First-principles data

rev-vdW-DF2//r2SCAN+rVV10 run on bare W(110), H2O adsorbed on a full inhibitor layer of butanoic acid (bound by nPrCOOH → C4H7O* + O* + ½ H2; 4.0 per nm²), 1.48 nm² cell (remark: r2SCAN+rVV10 missed its lab check on layers' densities and losses) finished: E_ads of the molecule (negative = bound) = -0.39 eV
r2SCAN+rVV10 run on OH-terminated amorphous HfO2 (6.7 OH nm⁻²), tetrakis(dimethylamido)hafnium adsorbed on a full inhibitor layer of CF3C2H4SH (bound by CF3C2H4SH + OH* → C3H4SF3* + H2O; 3.3 per nm²), 1.19 nm² cell (remark: not checked against measurements; one patch of a glass that a learned potential made) finished: E_ads of the molecule (negative = bound) = -0.80 eV
transition-state theory on optB88-vdW//r2SCAN+rVV10 run on amorphous Si3N4 surface with 4.3 NH2 nm⁻² and 4.3 NH nm⁻², bis(cyclopentadienyl)dihydridomolybdenum adsorbed on a full inhibitor layer of acetic acid (bound by AcOH + NH2* → C2H3O2* + NH3; 4.3 per nm²), less one molecule per cell,, 1.16 nm² cell (remark: not checked against measurements; one patch of a glass that a learned potential made; the slab has a lower form; with estimated vibrations) finished: k_B T² d ln k_des/dT for molecular desorption at 250 °C = 0.93 eV, log10 of the first-order rate constant for molecular desorption in s⁻¹ at 150 °C = 5.9, log10 of the first-order rate constant for molecular desorption in s⁻¹ at 250 °C = 8.1, log10 of the first-order rate constant for molecular desorption in s⁻¹ at 350 °C = 9.5
transition-state theory on rev-vdW-DF2//r2SCAN+rVV10 run on bare ruthenium(0001), reaction [C6H5O]* + Ru(tmm)(CO)3 → [C6H5O]Ru(tmm)(CO)2* + CO (Ru(tmm)(CO)3 = tricarbonyl(trimethylenemethane)ruthenium) at a full inhibitor layer of phenol (bound by phenol → C6H5O* + ½ H2; 2.5 per nm²), 1.57 nm² cell, gas at 10 Pa (remark: not checked against measurements; with estimated vibrations) finished: log10 of the net rate per site in s⁻¹ at 150 °C, ignoring competing reactions = -16.7, log10 of the net rate per site in s⁻¹ at 250 °C, ignoring competing reactions = -13.8, log10 of the net rate per site in s⁻¹ at 350 °C, ignoring competing reactions = -11.7
transition-state theory on rev-vdW-DF2//r2SCAN+rVV10 run on clean TiN(100) surface, reaction SiMe2(C2H4CF3)(NMe2) → C7H15F3NSi* + H* (by C-H scission, with the H going to the surface's N; SiMe2(C2H4CF3)(NMe2) = (dimethylamino)dimethyl(3,3,3-trifluoropropyl)silane), 1.16 nm² cell, gas at 10 Pa (remark: this method missed its lab check on sticking probabilities; crowded by its periodic images; the product can fall back, so it assumes a further step that takes 1 s; with estimated vibrations) finished: log10 of the net rate per site in s⁻¹ at 150 °C, ignoring competing reactions = -14.4, log10 of the net rate per site in s⁻¹ at 250 °C, ignoring competing reactions = -15.0, log10 of the net rate per site in s⁻¹ at 350 °C, ignoring competing reactions = -15.4, log10 of the net rate per site in s⁻¹ at 450 °C, ignoring competing reactions = -15.6
transition-state theory on optB88-vdW//r2SCAN+rVV10 run on bare copper(100), reaction Ru(tmm)(CO)3 → Ru(tmm)(CO)2* + CO* (Ru(tmm)(CO)3 = tricarbonyl(trimethylenemethane)ruthenium) at a full inhibitor layer of butanethiol (bound by BuSH → C4H9S* + ½ H2; 5.9 per nm²), 1.01 nm² cell, gas at 10 Pa (remark: not checked against measurements; a higher saddle may lie on the way; a surface atom is drawn up, over an unknown barrier; an unconfirmed saddle; with estimated vibrations) finished: Arrhenius parameter E_a for the rate constant from the adsorbed state at 250 °C = 2.68 eV, log10 of the rate constant from the adsorbed state in s⁻¹ at 250 °C = -13.1, log10 of the forward turnover frequency in s⁻¹ at 250 °C, neglecting the reverse reaction = -22.9
transition-state theory on optB88-vdW//r2SCAN+rVV10 run on bare Mo(110), reaction [C4H9S]* + Al(iBu)3 → iBu* + [C4H9S]Al(iBu)2 (Al(iBu)3 = triisobutylaluminium) at a full inhibitor layer of butanethiol (bound by BuSH → C4H9S* + ½ H2; 5.9 per nm²), 1.54 nm² cell, gas at 10 Pa (remark: not checked against measurements; an inhibitor lifts off the surface, over an unknown barrier; from a constrained structure, not a true saddle; the final products' energy is unknown; with estimated vibrations) finished: log10 of the net rate per site in s⁻¹ at 150 °C, ignoring competing reactions = -65.2, log10 of the net rate per site in s⁻¹ at 250 °C, ignoring competing reactions = -53.5, log10 of the net rate per site in s⁻¹ at 350 °C, ignoring competing reactions = -45.4
transition-state theory on optB88-vdW//r2SCAN+rVV10 run on OH-terminated amorphous SiO2 (4.1 OH nm⁻²), reaction O-H* + Ru(EtCp)2 → O-Ru(EtCp)* + EtCpH (Ru(EtCp)2 = bis(ethylcyclopentadienyl)ruthenium) at a full inhibitor layer of (tert-butyl)(dimethylamino)dimethylsilane (bound by SiMe2(tBu)(NMe2) + H* → SiC6H15* + C2H7N; 2.1 per nm²), less one molecule per cell,, 1.45 nm² cell, gas at 10 Pa (remark: not checked against measurements; a higher saddle may lie on the way; an unconfirmed saddle; one patch of a glass that a learned potential made; the slab has a lower form; with estimated vibrations) finished: Arrhenius parameter E_a for the rate constant from the adsorbed state at 250 °C = 2.37 eV, log10 of the rate constant from the adsorbed state in s⁻¹ at 250 °C = -11.8, log10 k_r (reverse reaction, k_r in s⁻¹) at 250 °C = 8.4, log10 of the reactive sticking coefficient at 250 °C = -19.1
r2SCAN+rVV10 run on hydroxylated monoclinic ZrO2(-111), with 4.5 bridging OH per nm², reaction O-H* + MoCl5 → O-MoCl4* + HCl at a full inhibitor layer of ethanol (bound by EtOH + OH* → C2H5O* + H2O; 4.5 per nm²), less one molecule per cell,, 1.33 nm² cell (remark: not checked against measurements) finished: energy of the transition state with respect to the separated reactants = -1.68 eV, activation barrier from the adsorbed state = 0.19 eV, ΔE_TS, inhibited minus uninhibited surface, each at its best site = 0.41 eV, final-state energy with products adsorbed, relative to reactants at infinite separation = -2.28 eV, overall reaction energy, separated reactants to separated products = -1.85 eV
rev-vdW-DF2//r2SCAN+rVV10 run on OH-terminated amorphous Al2O3 (7.2 OH nm⁻²), reaction Si3H8 → SiH(SiH3)2* + H* (with one of the surface's OH pulled off it and onto the Si in the product's settled form, so that the unit has no bond to the surface), 1.11 nm² cell (remark: r2SCAN+rVV10 missed its lab check on barriers; a higher saddle may lie on the way; includes a surface proton's move; one patch of a glass that a learned potential made; the slab has a lower form) finished: activation barrier from the adsorbed state = 1.45 eV
r2SCAN+rVV10 run on bare platinum(111), H2 adsorbed on a full inhibitor layer of 3-hexyne (bound by hexyne → C6H9* + ½ H2; 3.0 per nm²), 1.67 nm² cell finished: supercell dipole moment change due to adsorption, positive when the positive end points to the vacuum = -0.01 e Å, work function change upon adsorption = 0.00 eV, zero-point energy (ZPE) contribution to the adsorption energy = 0.04 eV, harmonic ΔS of adsorption at 250 °C and 1 bar = -61 J/(mol K)
transition-state theory on optB88-vdW//r2SCAN+rVV10 run on wurtzite CoO(0001) with 5.7 bridging OH per nm² (a model of cobalt's native oxide), reaction O-H* + MoO2Cl2 → O-MoO2Cl* + HCl at a full inhibitor layer of butylphosphonic acid (bound by BuPO3H2 → PC4H10O3* + H*; 2.8 per nm²), 1.40 nm² cell, gas at 10 Pa (remark: not checked against measurements; other bonds change too; this method nearly closes the oxide's gap; with estimated vibrations) finished: Arrhenius activation energy for desorption of the gaseous product at 400 °C = 0.51 eV, log10(k_des/s⁻¹) of the gaseous product at 400 °C = 12.9